Q: What does r²SCAN give for BaSr2CaPd (P4/mmm)?
A: The ρλ along the worst axis is 32.0 ×10⁻¹⁶ Ω m² and the charge-current spin polarization Pj is -36 %.

Q: What does r2SCAN+rVV10 give for ordered Bi2Se0.5S2.5 (No. 12)?
A: The electron effective mass along b is 0.14 mₑ, the me* along c is 0.17 mₑ and the effective electron mass along a* is 3.1 mₑ.

Task: estimate the r2SCAN+rVV10 result for AgIrBr6 (No. 12).
Answer: C_abs/V of a small sphere in water (400–700 nm) 8.5 μm²/μm³ and C_abs/V of a small sphere in water (700–1350 nm) 18 μm²/μm³

Task: estimate the r²SCAN result for NiAu7Zn4 (P-1).
Answer: heat of formation -0.13 eV per atom

Task: estimate the r²SCAN result for CuZnF4 (No. 15).
Answer: pressure derivative of the band gap -28.5 meV/GPa, computed band gap volume deformation potential 1.67 eV, computed dE_g^dir/d ln V 1.59 eV, relative change in magnetic moment per unit volumetric strain, (dM/M)/(dV/V) 0.04 and inverse volume compressibility 58.6 GPa

Task: estimate the r2SCAN+SOC result for MgH4S2I2 (No. 35).
Answer: valence-band spin splitting 0.00 meV and spin-splitting energy ΔE (CB) 9 meV

Q: What does r2SCAN+rVV10 give for Cs2Y2PaSe6 (No. 12)?
A: The Pa local moment is 0.97 Bohr magnetons.

Task: estimate the r²SCAN result for TiCo4Ir (No. 216).
Answer: reflectivity (450 nm) 58 %, reflectivity (550 nm) 57 %, reflectivity (633 nm) 59 % and reflectivity (650 nm) 59 %

Task: estimate the r²SCAN result for Zr3NiIr2Zn3 (P-62m).
Answer: ħω_p (intraband, unscreened) 3.87 eV, minimum Drude plasma frequency over polarization directions 2.99 eV, lowest plasmon energy ħω_pl 15.06 eV, αs (opaque sample) 39 %, visible light transmission (VLT) through a 10 nm film 18 % and bandwidth of hyperbolic dispersion 0.00 eV

Task: estimate the r²SCAN result for Zr2Pd3Al (No. 194).
Answer: density of states at the Fermi level 0.62 per eV per atom

Q: What does r²SCAN give for BaPtSn3 (I4mm)?
A: The volume is 27.1 Å3/atom.

Task: estimate the r²SCAN result for LaMn4Sb12 (No. 204).
Answer: density of states at the Fermi level with spin-orbit coupling 0.40 per eV per atom

Task: estimate the r2SCAN+rVV10 shifted to the HSE06 gap result for C6H8Cu2Mo3N6O10 (No. 2).
Answer: RI at 589 nm (vibration direction 20° from a) 2.01, principal refractive index at 589 nm (axis inclined 8° to c) 2.14 and refractive index at 589 nm in a direction 25° from the b axis 2.29

Task: estimate the r2SCAN+rVV10 result for Rb6I2BrCl3 (No. 12).
Answer: shortest Rb–Cl bond length 3.28 angstrom, shortest Rb–Br bond length 3.47 angstrom and shortest Rb–I bond length 3.56 angstrom

Q: What does r2SCAN+rVV10 give for C15H14CoN2O4 (No. 2)?
A: The shortest H–C bond length is 1.08 angstrom, the shortest C–O bond length is 1.26 angstrom, the shortest N–C bond length is 1.34 angstrom, the smallest carbon–carbon separation d_min is 1.38 angstrom and the shortest Co–O bond length is 2.02 angstrom.

Q: What does r2SCAN+U give for Pu2TeF4 (No. 166)?
A: The Te 5p electron count per atom (filled states) is 4.5, the Te 5p-band center vs. VBM (occupied states) is -1.90 eV, the F 2p electron count per atom (filled states) is 5.5 and the F 2p-band center vs. VBM (occupied states) is -6.39 eV.